DFT results

With r2SCAN+rVV10, we obtain for orthorhombic SrAl2Te4 (Cccm, orthorhombic) a mean Sr Bader volume of 21.5 Å³, a mean Al Bader volume of 8.0 Å³ and a mean Te Bader volume of 47.7 Å³. With r2SCAN+rVV10, we obtain for orthorhombic Ba2SnSb2 (Cmc2_1, orthorhombic) a mean Ba Bader volume of 30.1 Å³, a mean Sn Bader volume of 34.1 Å³ and a mean Sb Bader volume of 47.6 Å³. With DFT (r2SCAN), we obtain for wurtzite-derived Mg2SbN3 (Cmc21) a mean Mg Bader volume of 5.4 Å³, a mean Sb Bader volume of 13.9 Å³ and a mean N Bader volume of 18.8 Å³. With r2SCAN+rVV10, we obtain for La2SnTe4 (C2/m) a mean La Bader volume of 24.1 Å³, a mean Sn Bader volume of 26.0 Å³ and a mean Te Bader volume of 48.8 Å³. Calculations on monoclinic C18H15ClO4 (P2_1, monoclinic) with r2SCAN+rVV10 yield a mean C Bader volume of 9.8 Å³, a mean H Bader volume of 6.5 Å³, a mean O Bader volume of 15.6 Å³ and a mean Cl Bader volume of 31.7 Å³. Calculations on monoclinic La4IrAu (P2_1/m, monoclinic) with DFT (r2SCAN) yield a mean La Bader volume of 28.0 Å³, a mean Ir Bader volume of 34.6 Å³ and a mean Au Bader volume of 37.1 Å³. Calculations on orthorhombic NbNiGe (Pnma, orthorhombic) with DFT (r2SCAN) yield a mean Nb Bader volume of 14.3 Å³, a mean Ni Bader volume of 12.5 Å³ and a mean Ge Bader volume of 15.6 Å³. Calculations on ZrCuGeP (P4/nmm) with DFT (r2SCAN) yield a mean Zr Bader volume of 13.7 Å³, a mean Cu Bader volume of 11.4 Å³, a mean Ge Bader volume of 18.7 Å³ and a mean P Bader volume of 19.1 Å³. Calculations on monoclinic Ni2Rh3Pt4 (C2/m, monoclinic) with DFT (r2SCAN) yield a mean Ni Bader volume of 10.1 Å³, a mean Rh Bader volume of 13.8 Å³ and a mean Pt Bader volume of 16.0 Å³. With r2SCAN+rVV10, we obtain for orthorhombic BaMg2MnSe4 (Cmcm, orthorhombic) a mean Ba Bader volume of 26.4 Å³, a mean Mg Bader volume of 6.5 Å³, a mean Mn Bader volume of 13.1 Å³ and a mean Se Bader volume of 35.7 Å³. Calculations on hexagonal Mg6RhIn2 (P-62m, hexagonal) with DFT (r2SCAN) yield a mean Mg Bader volume of 7.8 Å³, a mean Rh Bader volume of 48.1 Å³ and a mean In Bader volume of 45.4 Å³. Calculations on monoclinic RbPbCuBr4 (P2_1/m, monoclinic) with r2SCAN+rVV10 yield a mean Rb Bader volume of 28.7 Å³, a mean Pb Bader volume of 24.6 Å³, a mean Cu Bader volume of 14.5 Å³ and a mean Br Bader volume of 36.0 Å³. With r2SCAN+rVV10, we obtain for monoclinic NpTe2Br2 (C2/m, monoclinic) a mean Np Bader volume of 21.0 Å³, a mean Te Bader volume of 39.7 Å³ and a mean Br Bader volume of 35.8 Å³. With DFT (r2SCAN), we obtain for monoclinic Ta2Ga3Al4 (C2/m, monoclinic) a mean Ta Bader volume of 19.8 Å³, a mean Ga Bader volume of 17.3 Å³ and a mean Al Bader volume of 12.8 Å³. Calculations on orthorhombic Cu8Ge2Si (Immm, orthorhombic) with DFT (r2SCAN) yield a mean Cu Bader volume of 11.9 Å³, a mean Ge Bader volume of 15.2 Å³ and a mean Si Bader volume of 13.3 Å³. Calculations on tetragonal RbNbO3 (rubidium niobate) (P4mm, tetragonal) with DFT (r2SCAN) yield a mean Rb Bader volume of 23.2 Å³, a mean Nb Bader volume of 10.5 Å³ and a mean O Bader volume of 15.8 Å³. With DFT (r2SCAN), we obtain for Ca2Ti3O8 (P63mc) a mean Ca Bader volume of 12.6 Å³, a mean Ti Bader volume of 7.0 Å³ and a mean O Bader volume of 14.9 Å³. Calculations on rhombohedral LaTi4Se8 (R-3m, rhombohedral) with DFT (r2SCAN) yield a mean La Bader volume of 22.6 Å³, a mean Ti Bader volume of 10.1 Å³ and a mean Se Bader volume of 32.6 Å³. Calculations on tetragonal V5GaSn2 (I4/mcm, tetragonal) with DFT (r2SCAN) yield a mean V Bader volume of 13.1 Å³, a mean Ga Bader volume of 17.8 Å³ and a mean Sn Bader volume of 24.2 Å³. Calculations on MnFe3Rh4 (P4/mmm) with DFT (r2SCAN) yield a mean Mn Bader volume of 10.3 Å³, a mean Fe Bader volume of 10.4 Å³ and a mean Rh Bader volume of 16.9 Å³. With r2SCAN+rVV10, we obtain for C4H5ON2I (P-1) a mean C Bader volume of 8.7 Å³, a mean H Bader volume of 5.6 Å³, a mean O Bader volume of 13.4 Å³, a mean N Bader volume of 15.4 Å³ and a mean I Bader volume of 44.0 Å³. With DFT (r2SCAN), we obtain for rhombohedral Mg2Au4GaSn (R-3m, rhombohedral) a mean Mg Bader volume of 5.8 Å³, a mean Au Bader volume of 25.1 Å³, a mean Ga Bader volume of 13.8 Å³ and a mean Sn Bader volume of 20.4 Å³. Calculations on hexagonal LaFe4B (P6/mmm, hexagonal) with DFT (r2SCAN) yield a mean La Bader volume of 19.7 Å³, a mean Fe Bader volume of 13.6 Å³ and a mean B Bader volume of 10.2 Å³. With r2SCAN+rVV10, we obtain for monoclinic Tl2ScP2S7 (C2, monoclinic) a mean Tl Bader volume of 31.9 Å³, a mean Sc Bader volume of 10.7 Å³, a mean P Bader volume of 10.0 Å³ and a mean S Bader volume of 27.7 Å³. Calculations on hexagonal AgCd3Hf3F20 (P6_3/m, hexagonal) with DFT (r2SCAN) yield a mean Ag Bader volume of 15.2 Å³, a mean Cd Bader volume of 14.0 Å³, a mean Hf Bader volume of 9.4 Å³ and a mean F Bader volume of 15.3 Å³. Calculations on orthorhombic ScTi2Pd2In3 (Amm2, orthorhombic) with DFT (r2SCAN) yield a mean Sc Bader volume of 11.1 Å³, a mean Ti Bader volume of 11.8 Å³, a mean Pd Bader volume of 22.3 Å³ and a mean In Bader volume of 23.7 Å³. With DFT (r2SCAN), we obtain for TaIrGa (P-62m) a mean Ta Bader volume of 13.5 Å³, a mean Ir Bader volume of 19.8 Å³ and a mean Ga Bader volume of 12.9 Å³. With r2SCAN+rVV10, we obtain for orthorhombic La4Te3S (Cmmm, orthorhombic) a mean La Bader volume of 24.5 Å³, a mean Te Bader volume of 41.9 Å³ and a mean S Bader volume of 29.7 Å³. With r2SCAN+rVV10, we obtain for monoclinic C8H7CuF3N4O4S (Cc, monoclinic) a mean Cu Bader volume of 10.9 Å³, a mean C Bader volume of 8.8 Å³, a mean O Bader volume of 17.1 Å³, a mean N Bader volume of 12.2 Å³, a mean H Bader volume of 5.0 Å³ and a mean S Bader volume of 4.9 Å³. With r2SCAN+U+rVV10, we obtain for Na5TiCl8 (Cmmm) a mean Na Bader volume of 9.0 Å³, a mean Ti Bader volume of 9.5 Å³ and a mean Cl Bader volume of 34.1 Å³. With DFT (r2SCAN), we obtain for orthorhombic Sc9Zr4Al11 (Cmmm, orthorhombic) a mean Sc Bader volume of 13.2 Å³, a mean Zr Bader volume of 19.5 Å³ and a mean Al Bader volume of 25.2 Å³. Calculations on Ruddlesden-Popper dibarium stannate with DFT (r2SCAN) yield a mean Ba Bader volume of 23.8 Å³, a mean Sn Bader volume of 9.7 Å³ and a mean O Bader volume of 14.5 Å³.